Calculated properties

Crystal, Symmetry, Method, Remark, ΔEf [eV atom⁻¹]
cubic LaYGaSi, F-43m, r²SCAN+D3(BJ), -, -0.57
tetragonal Na₂KPS₄, I-42m, r2SCAN, -, -1.11
Al3InSe4, Pm-3m, r2SCAN, -, -0.42
orthorhombic MgPtPdAu, Pmmm, PBEsol, -, -0.53
orthorhombic Na₃Sr₃Zn₃Bi₂As, Imm2, PBEsol, -, -0.42
tetragonal CaMg₂H₆, P4/mmm, LAK, -, -0.40
MgCd2Sn2Te5, I-4m2, r²SCAN+SOC, -, -0.40
rhombohedral Cs₂FBr, R-3m, MS2, doubtful: it includes the strain energy of another functional's geometry, -2.23